crystal & symmetry & functional & result \\
\hline
TlV(SO4)2 & P-3, no. 147 & r2SCAN+U & electron effective mass 9.60 mₑ \\
Zr2PS2 & R-3m, no. 166 & r2SCAN+rVV10 & imaginary dielectric function ε2 (interband only) at 3 eV 7.8; imaginary dielectric function ε2 (interband only) at 5 eV 11 \\